DFT results

Q: What does r²SCAN+U+rVV10 give for MoTcCl7 (P21/c)?
A: The largest atomic moment is 2.10 μB and the magnetisation is 0.00 T.